Simulation summary

Ru2 Si1, thin (010)-oriented layer, thickness ≈ 8 Å, W substituted for the outermost Ru by HSE06 → electron work function 4.7 eV
YRhAu2 [I4/mmm], neutral Y-on-Au antisite, 36-atom cell by PBEsol → DOS within ~0.4 eV of E_F 0.338 states/eV per atom
triclinic K2 S7 Se1 Si2 Y2 [P1, triclinic] by HSE06 → average volume per atom 25 Å³/atom
tetragonal Cu3 Sb1 Se4 [I4̄2m, tetragonal], palladium atom occupying an antimony lattice site, 1 of 4 replaced by r²SCAN → DOS within ~0.4 eV of E_F 0.416 states/eV per atom
Cs3ClBr2 [P-3m1], neutral Br-on-Cl antisite, 24-atom cell by r²SCAN → average outward displacement of the defect's nearest neighbors 0.072 angstrom, maximum host-atom displacement Δr_max 0.072 angstrom
orthorhombic Ba1 Cu2 Se2 [Pnma, orthorhombic] by LDA (remark: doubtful: it includes the strain energy of another functional's geometry) → formation energy from the elements -0.9 eV per atom
rhombohedral Al3 Cu1 Ni3 [R3m, rhombohedral] by PBEsol+DMFT → largest long-lived d-shell local moment in the paramagnetic state 0.340 Bohr magnetons, instantaneous d-shell moment (maximum over sites) 1.030 Bohr magnetons, quasiparticle mass renormalization 1.696
trigonal Cd3 S4 Se4 Zn5 [P3m1, trigonal], phosphorus atom occupying a selenium lattice site (site 1 of 4), 1 of 12 replaced by HSE06 → calculated largest energy gap near the Fermi level 1.626 eV, calculated HOMO-LUMO energy gap ΔE_HL 0.000 eV
GaTe [R-3m] by rVV10 (remark: doubtful: it relaxed to a cell whose proportions differ from the given one's by over 8%) → DOS within ~0.4 eV of E_F 0.055 states/eV per atom, VRH shear modulus G 15.15 GPa, Hill Young's modulus E_H 38.23 GPa, Poisson's ratio (Voigt–Reuss–Hill average) 0.262
tetragonal Mo4 Nb1 W5 [P4/mmm, tetragonal] by HSE06 (remark: doubtful: it includes the strain energy of another functional's geometry) → formation energy from the elements 0.0 eV per atom
tetragonal Cu1 Ge2 Pt1 Sr1(100) [I4̄m2, tetragonal], slab thickness = 8.6 Å by r2SCAN+SOC → DOS within ~0.2 eV of E_F 0.412 states/eV per atom
tetragonal K1 O4 Rb2 Tc1(100) [I4̄, tetragonal], slab thickness = 15.8 Å by HSE06 → calculated band gap 1.7 eV
tetragonal Cs1 O4 Os1 Rb1(100) [I4̄, tetragonal], slab thickness = 6.6 Å by r²SCAN → ionization potential (IP) 3.7 eV
orthorhombic Al1 Ga3 Y4 [Pmm2, orthorhombic], neutral antisite yttrium on the gallium sublattice (site 3 of 3), periodic cell with 32 atoms by PBEsol → DOS within ~0.4 eV of E_F 0.875 states/eV per atom
Sr2AlGeAs [P-1], neutral Al vacancy, 30-atom cell, from the pure elements by HSE06 (remark: doubtful: it includes the strain energy of another functional's geometry) → defect formation enthalpy ΔH_f 1.4 eV
cubic Mn1 Rh2 Zr1 [Fm3̄m, cubic], neutral zirconium-site vacancy, periodic cell with 32 atoms by LDA → DOS within ~0.4 eV of E_F 0.533 states/eV per atom, near-E_F spin polarization 19.47 %, total spin moment m_s of the cell 37.28 Bohr magnetons, maximum local spin moment 3.755 Bohr magnetons
tetragonal Ce2 Mg1 Ni2(100) [P4/mbm, tetragonal], slab thickness = 11.2 Å by PBEsol → DOS within ~0.2 eV of E_F 2.191 states/eV per atom, near-E_F spin polarization 34.97 %, maximum local spin moment 0.713 Bohr magnetons
orthorhombic B4 La3(100) [Immm, orthorhombic], slab thickness = 7.9 Å by AM05 (remark: doubtful: it includes the strain energy of another functional's geometry) → γ_surf 1.7 J/m2
Sc2Zr2Ag [I4/mmm], neutral Sc-on-Zr antisite, 25-atom cell, from the pure elements by PBEsol → defect formation enthalpy ΔH_f 0.1 eV
1T-TaS2 [P-3m1], V substituting for Ta, 1 in 9 by rVV10 → DOS within ~0.4 eV of E_F 0.439 states/eV per atom, near-E_F spin polarization -1.21 %, total spin moment m_s of the cell 1.56 Bohr magnetons, maximum local spin moment 1.440 Bohr magnetons
SmRuGe [P4/nmm] by PBEsol → calculated band gap 0.0 eV
cubic F6 Tl2 V1 [Fm3̄m, cubic], neutral vanadium-site vacancy, supercell size: 36 atoms, reference: pure elements by r²SCAN (remark: doubtful: the reference from which the result counts may be unsound) → defect formation enthalpy ΔH_f 10.0 eV
monoclinic Cl3 F1 H1 Na5 [Cm, monoclinic] by r²SCAN → theoretical density 2.158 g/cc, mean nearest-neighbour (NN) spacing 2.486 angstrom, lattice parameter a 12.44 angstrom, b lattice parameter 3.696 angstrom, unit-cell edge length c 9.187 angstrom, angle between the a and c axes of the conventional cell 118.4 deg
tetragonal Cu2 Nb1(110) [I4/mmm, tetragonal], slab thickness = 9.6 Å by PET-OMAD-S (machine-learned potential) → γ_surf 2.0 J/m2
monoclinic Hf3 S8 Zr1 [Cm, monoclinic] by rev-vdW-DF2 → formation energy from the elements -1.7 eV per atom
fluorite-type PtSn2 [Fm-3m], Al substituting for Pt, 1 in 8 by MACE-MPA-0 (machine-learned potential) → substitution energy 1.8 eV
tetragonal Al3 Ti1 [I4/mmm, tetragonal] by optB88-vdW → DOS within ~0.4 eV of E_F 0.388 states/eV per atom
Ta5Cr [C2/m], (100) surface, 9.7 Å film by LDA → DOS within ~0.2 eV of E_F 1.189 states/eV per atom
tetragonal Mg2 Pt3 Ta1 [P4/mmm, tetragonal], zinc atom occupying a magnesium lattice site, 1 of 8 replaced by r²SCAN → lattice parameter a 2.890 angstrom, unit-cell edge length c 11.21 angstrom, ⟨d⟩ from the doped site to its 12 NNs 2.781 angstrom, relative change in volume per atom -0.828 %
PdGa5 [I4/mcm] by LDA (remark: doubtful) → DOS within ~0.4 eV of E_F 0.251 states/eV per atom
Y6ScAlN8 [R-3m] by LDA → calculated HOMO-LUMO energy gap ΔE_HL 0.086 eV
HfCo2B2 [I4/mmm] by PBEsol → DOS within ~0.2 eV of E_F 0.387 states/eV per atom, VRH shear modulus G 179.1 GPa, Hill Young's modulus E_H 439.2 GPa, single-crystal elastic constant C11 454.4 GPa, single-crystal elastic constant C12 188.2 GPa, single-crystal elastic constant C13 171.0 GPa